Computed values

formula	symmetry	case	functional	remark	result
MgPt₂Sn₃	P-4m2	-	r²SCAN	-	magnetic moment 0.0 μB per atom
Bi₆Sc₅IrTe₆O₃₆	P321	(10-12) surface	r²SCAN	may be polar	specific surface energy 1.0 J/m2
RbMg₆AlGe₃O₁₃(OH)F	P-1	-	r²SCAN	-	average surface energy γ_avg of the Wulff particle 0.62 J/m2; area fraction of the dominant facet family in the Wulff shape 70 %; flatness of the equilibrium crystal shape 4.29; elongation of the equilibrium crystal shape 1.05; equilibrium crystal shape (ECS) sphericity Ψ 0.64; energy of formation for a particle 5 nanometres in size -2.481 eV atom⁻¹
CaMgGe	Pnma	(101) surface	r²SCAN	on (101), with the saddle 0.17 eV below the gas	ΔE‡_diss from NH₃(g) (r²SCAN) 0.00 eV